Formula  Functional  Distance to the closest Pt atom at the transition state for the easiest surface hop [angstrom]  Adatom height at the transition state of the easiest hop, relative to the clean surface's outermost atom [angstrom]  Bader charge in the transition state (TS) of the easiest hop [e]  Adatom spin moment magnitude (Hirshfeld) at the lowest-barrier hopping saddle point [Bohr magnetons]
lone Sb ad-atom on Pt(100)  r2SCAN+rVV10  2.48  2.03  0.75  0.00